Compound; Symmetry; Case; Functional; Remark; Result
monoclinic zirconia; -; F–C complex (F_O–C_O), charge 0, spin 1/2, on the O site with 4 Zr at a mean 2.21 Å and the O site with 3 Zr at a mean 2.09 Å, about C1 symmetry, nucleus: O with 4 Zr at 2.14 to 2.30 Å, 2.75 Å from the atom with the most spin; HSE; "this charge is never the stable one; the sign means little, as η is near 1"; "¹⁷O C_Q -0.66 MHz; asymmetry parameter η 1"
alpha-quartz silica; -; Zr–Ga complex (Zr_Si–Ga_Si), charge 0, spin 1/2, about C1 symmetry, nucleus: O with 1 Si at 1.61 Å and 1 Ga at 1.80 Å, 2.46 Å from the atom with the most spin; r2SCAN on HSE06 geometries; HSE06, which gave the structure, may spread the hole too far; "¹⁷O C_Q -3.20 MHz; ∫(ρ↑ − ρ↓) dV over the atom's Voronoi cell 0.213 electrons"
hafnium oxide (HfO₂); Pca2₁, #29; Mg–Mg complex (Mg_Hf–Mg_Hf), charge -1, spin 1/2, about C1 symmetry, nucleus: O with 1 O at 1.33 Å, 2 Mg at 2.25 to 2.30 Å and 1 Hf at 2.50 Å, 1.33 Å from the atom with the most spin; DD-PBE0 on HSE06 geometries; "this charge is never the stable one; the electron may be partly the host's own; the sign means little, as η is near 1"; ¹⁷O C_Q 16.0 MHz
corundum (alumina); -; substitutional Ni on the Al site, charge 0, spin 1/2, about C1 symmetry, nucleus: O with 3 Al at 1.88 to 2.00 Å and 1 Ni at 1.89 Å, 1.89 Å from the atom with the most spin; r2SCAN on HSE06 geometries; -; "¹⁷O C_Q -4.89 MHz; ∫(ρ↑ − ρ↓) dV over the atom's Voronoi cell -0.040 electrons"
zirconium silicate (ZrSiO₄); I4₁/amd, #141; H–F complex (Hᵢ–F_O), charge -1, spin 1/2, about C1 symmetry, nucleus: O with 1 Si at 1.61 Å and 2 Zr at 2.19 Å, 2.19 Å from the atom with the most spin, the higher in isotropic coupling's size of 2 such; HSE; the sign means little, as η is near 1; "¹⁷O C_Q 2.81 MHz; asymmetry parameter η 0.98"
hafnon (hafnium silicate); -; H–F complex (Hᵢ–F_O), charge -1, spin 1/2, about C1 symmetry, nucleus: O with 1 Si at 1.61 Å and 2 Hf at 2.20 Å, 2.2 Å from the atom with the most spin; PBEsol on HSE06 geometries; "this charge is never the stable one; the sign means little, as η is near 1"; ¹⁷O C_Q 2.49 MHz
β-gallium oxide; C2/m, #12; Fe–F complex (Fe_Ga–F_O), charge +1, spin 5/2, on the O site with 3 Ga at a mean 1.91 Å and the Ga site with 6 O at a mean 2.00 Å, about C1 symmetry, nucleus: O with 2 Ga at 1.84 to 1.85 Å and 1 Fe at 1.93 Å, 1.93 Å from the atom with the most spin; r2SCAN on HSE06 geometries; -; "¹⁷O C_Q 5.38 MHz; ∫(ρ↑ − ρ↓) dV over the atom's Voronoi cell 0.146 electrons"
magnesium oxide (MgO); -; Ti–N complex (Ti_Mg–N_O), charge -1, spin 1, about C2 symmetry, nucleus: O with 6 Mg at 2.09 to 2.12 Å, 4.71 Å from the atom with the most spin, mean of 4 alike; r2SCAN on HSE06 geometries; -; "¹⁷O C_Q 0.12 MHz; ∫(ρ↑ − ρ↓) dV over the atom's Voronoi cell 0.001 electrons"
bixbyite yttrium oxide; -; vacancy–N complex (Vac_Y–N_O), charge -3, spin 1/2, on the Y site with 6 O at a mean 2.28 Å, about C1 symmetry, nucleus: O with 4 Y at 2.27 to 2.29 Å, 3.15 Å from the atom with the most spin; r2SCAN on HSE06 geometries; -; "¹⁷O C_Q -0.91 MHz; ∫(ρ↑ − ρ↓) dV over the atom's Voronoi cell 0.007 electrons"
ordered Hf₀.₅Zr₀.₅O₂; Pc, #7; Sr–La complex (Sr_Hf–La_Zr), polar orthorhombic phase, Hf and Zr in alternate (001) planes, charge 0, spin 1/2, about C1 symmetry, nucleus: O with 2 Zr at 2.14 to 2.20 Å, 1 Hf at 2.23 Å and 1 O at 2.26 Å, with the most spin; r2SCAN on HSE06 geometries; the defect's images may have set the spin's place; "¹⁷O C_Q -6.80 MHz; ∫(ρ↑ − ρ↓) dV over the atom's Voronoi cell 0.490 electrons"
anatase titanium dioxide; I4₁/amd, #141; substitutional Co on the Ti site, charge 0, spin 1/2, about C2v symmetry, nucleus: O with 1 Co at 1.92 Å and 2 Ti at 1.92 Å, 1.92 Å from the atom with the most spin; HSE; "a lower, rearranged state exists; the sign means little, as η is near 1"; "¹⁷O C_Q -4.27 MHz; asymmetry parameter η 0.98"
bixbyite In2O3; Ia-3; Mg on In's site next to Sn on In's site, charge +1, spin 1/2, on the In site with 6 O at a mean 2.18 Å and the In site with 6 O at a mean 2.19 Å, about C1 symmetry, nucleus: O with 1 Mg at 2.09 Å and 2 In at 2.29 Å, with the most spin; r2SCAN on HSE06 geometries; -; "¹⁷O C_Q -10.9 MHz; ∫(ρ↑ − ρ↓) dV over the atom's Voronoi cell 0.660 electrons"
rutile germanium dioxide; P4₂/mnm, #136; substitutional Os on the Ge site, charge 0, spin 1, about D2h symmetry, nucleus: O with 2 Ge at 1.86 to 1.89 Å and 1 Os at 1.97 Å, 1.97 Å from the atom with the most spin, mean of 4 alike; r2SCAN on HSE06 geometries; -; "¹⁷O C_Q 6.41 MHz; ∫(ρ↑ − ρ↓) dV over the atom's Voronoi cell 0.088 electrons"